ScCuO2 (P3m1) was studied in GGA-PBE, where its electron band mass equals 0.48 m0.
Within WC, an isolated sheet of WSSe is found to have an electron band mass of 0.30 m0.
Within AM05, TiHfMgO₅ (Amm2, No. 38) (remark: doubtful) is found to have an electron band mass of 2.92 m0.
In4Se3S (P3m1) was studied in PBEsol+D3, where its electron band mass equals 0.09 m0.
monoclinic HfO2 (P21/c) was studied in vdW-DF-cx, where its electron band mass equals 1.25 m0.
Within GGA-PBE, ordered Mg₀.₅Zn₀.₅Se (R3m, No. 160) (at a pressure of 4.5 GPa) is found to have an electron band mass of 0.14 m0.
Sn₃N₄ (tin nitride) (I4̄3d, No. 220) was studied in GLLB-SC, where its electron band mass equals 0.12 m0.
Within r²SCAN, Sn₂Ge₃SiN₈ (Cm, No. 8) is found to have an electron band mass of 0.19 m0.
Li₄SiCS₆ (C2, No. 5) was studied in optB88-vdW (remark: doubtful), where its electron band mass equals 1.18 m0.
Sn3S5Se (P3m1) was studied in PBE+D3(BJ), where its electron band mass equals 0.37 m0.
Within GGA-PBE, Ge2STe (Cm) (+1% biaxial strain in the (001) plane) is found to have an electron band mass of 0.20 m0.
Within GGA-PBEsol, Na3BN2 (P21/c) (-1.6% biaxial strain in the (100) plane) is found to have an electron band mass of 0.45 m0.
ordered In₀.₆₂₅Ga₀.₃₇₅Se (C2, No. 5) was studied in GGA-PBEsol, where its electron band mass equals 0.29 m0.
Within rVV10, Cs₂Se (cesium selenide) (P6₃/mmc, No. 194) is found to have an electron band mass of 0.26 m0.
ordered CdS₀.₅Se₀.₅ (R3m, No. 160) ([112̄0], [0001] shear strain component = +5.4%) was studied in r2SCAN+D4 (remark: doubtful: the differences between the cells may be largely numerical noise or rounding), where its electron band mass equals 0.12 m0.
BiSrO₃ (P2₁/c, No. 14) was studied in GGA-PBEsol, where its electron band mass equals 0.38 m0.